First-principles data

| crystal | symmetry | case | functional | remark | result |
|---|---|---|---|---|---|
| Sc2GeTe4 (20-1) surface | C2/m, monoclinic | terminated by Te over Sc | r2SCAN+rVV10 | - | direction-averaged surface stress (tensile positive) 0.8 N/m |
| CuIn2AsTe2 | I-4m2 | (001) surface, ending in half a plane of Cu over Te, from the bulk band edges | r2SCAN+rVV10 | - | electron affinity (EA) 4.60 eV |
| Y6SeO12 | R-3, rhombohedral | O vacancy, at (0.04, 0.18, 0.89), Wyckoff 18f | HSE | further charges may be stable | (0/+2) defect level above the top of the valence band 1.88 eV; (0/+2) defect level below the bottom of the conduction band 2.04 eV |
| Li4(O2)3 | Cc | (11-1) surface, ending in O over LiO2 | r²SCAN | - | workfunction 4.84 eV |
| CaIrO4 | P21, monoclinic | neutral O vacancy, Wyckoff 2a, (x, y, z) = (0.35, 0.71, 0.8), O-rich chemical potentials | r²SCAN | - | unrelaxed formation energy E_f 2.47 eV; change in total magnetic moment 0.7 Bohr magnetons |
| SrVO3 | P21/m, monoclinic | neutral Sr vacancy, strontium chemical potential at its upper limit | r2SCAN+U | - | energy of formation 6.18 eV |
| Ag2TeS3 (010) surface | Cmc21, orthorhombic | terminated by S over Te and Ag2S2 | r2SCAN+rVV10 | - | displacement of surface sulfur atoms away from the middle of the slab -0.10 Å |
| Cu3(SeO3)2I2 | C2/m, monoclinic | - | r2SCAN+rVV10 | - | computed band gap energy E_g of the free-standing monolayer 0.81 eV; computed E_g,dir (monolayer) 0.99 eV; computed energy gap of an isolated layer including spin–orbit effects 0.73 eV |
| Mg2PN3 | Cmc21, orthorhombic | hole trapped by its own lattice distortion | r²SCAN | no self-trapped carrier was found | polaron self-trapping energy 0.00 eV |
| Rb3Cr(OH)6 (10-14) surface | R-3c, rhombohedral | terminated by H over Rb0.5OH2 (out of RbO2H2), Rb0.5O (out of RbO2H2), O and RbCr | r2SCAN+U | - | local magnetic moment of the topmost Cr atoms 2.46 Bohr magnetons |
| Y3SeBr7 | P3m1, trigonal | - | r2SCAN+rVV10 | - | energy of exfoliation 11.1 meV/Å^2; exfoliation energy E_exf 58 meV/atom; vacuum level shift ΔE_vac across the layer 0.26 eV; monolayer thickness t (top to bottom atomic plane) 3.20 Å |
| Sc2PtZn (111) surface | Fm-3m, cubic | terminated by a half-occupied layer of Zn over Sc | r²SCAN | - | γ_surf 1.45 J m-2 |
| monoclinic HfO2 | P21/c | Sn on Hf's site next to interstitial O | r²SCAN | the host may rearrange around Sn_Hf–O_i(-4) | complex binding energy for Sn_Hf (q = -2) + O_i (q = -2) → (Sn_Hf–O_i) (q = -4) (positive = bound) -0.14 eV |
| Ga7AlSb8 | F-43m, cubic | Ga interstitial | r2SCAN+rVV10 with HSE06 band edges | further charges may be stable | (0/+1) defect level above the top of the valence band 0.92 eV; (0/+1) defect level below the bottom of the conduction band 0.01 eV |
| ScGa3N4 | Cm | Ga on N's site, site 2a at 0.31 0 0.3 | HSE | further charges may be stable | (+3/+4) defect level above the top of the valence band 1.47 eV; (+3/+4) defect level below the bottom of the conduction band 1.92 eV; (+2/+3) defect level above the top of the valence band 1.50 eV; (+2/+3) defect level below the bottom of the conduction band 1.89 eV; (+1/+2) defect level above the top of the valence band 1.80 eV; (+1/+2) defect level below the bottom of the conduction band 1.59 eV |
| VP4 (vanadium tetraphosphide) | C2/c, monoclinic | (001)-oriented surface, terminated by 2 P over V | r²SCAN | - | γ_surf 0.88 J m-2 |
| CdCN2 (cadmium cyanamide) | R-3m, rhombohedral | N vacancy, in equilibrium with the competing phases the host would decompose into | r2SCAN with HSE06 band edges | - | formation energy E_f of the defect with charge +1 for a Fermi level at the top of the valence band -0.31 eV |
| Ba2CoRhGa6 | R-3m | (10-11) surface, ending in Ga over 2 Ga | r²SCAN | - | workfunction 3.31 eV |
| hexagonal lanthana | P-3m1, trigonal | La vacancy adjacent to a substitutional Al impurity at the La site | HSE | the host may rearrange around Al_La–v_La(0); Al_La–v_La can rearrange into a lower defect | net spin magnetic moment m_s at defect charge 0 1 Bohr magnetons |
| SrZn2 (011) surface | Imma, orthorhombic | terminated by Sr over Zn | r²SCAN | - | workfunction 2.35 eV |
| MgBeO2 | Pna21, orthorhombic | H at an interstitial site | DD-RSH-CAM | - | (−1/+1) defect level above the top of the valence band 6.23 eV; (−1/+1) defect level below the bottom of the conduction band 2.46 eV |
| beta-gallium(III) oxide | - | substitutional In impurity at the Ga site adjacent to a substitutional C impurity at the O site | HSE | shallow levels aren't counted | most negative thermodynamically stable charge state -2 e |
| Sr6Al7O16F | I-42d | interstitial H | r2SCAN with HSE06 band edges | - | (−1/+1) defect level above the top of the valence band 3.67 eV; (−1/+1) defect level below the bottom of the conduction band 1.59 eV |
| Cu2CdGeTe2Se2 | C2 | Al on Ge's site | r2SCAN+rVV10 with HSE06 band edges | - | (−1/0) defect level above the top of the valence band 0.04 eV; (−1/0) defect level below the bottom of the conduction band 0.75 eV |